Simulation summary

We ran SevenNet-0 (machine-learned potential) on rhombohedral ZrMoTiTe6 (space group R3) (remark: doubtful: it includes the strain energy of another functional's geometry) and found that its excess enthalpy over a mechanical mixture of R-3 Mo2TiTe6 and R-3 Zr2TiTe6 is 23.65 meV atom⁻¹.